DFT results

compound & space group & theory & remark & calculated band gap [eV] \\
\hline
Ba2IrN6 & Fm-3m, no. 225 & HSE & - & 0.0 \\
LiYbTe2 & P4/mmm & GGA-PBEsol & 4f levels left out & 0.0 \\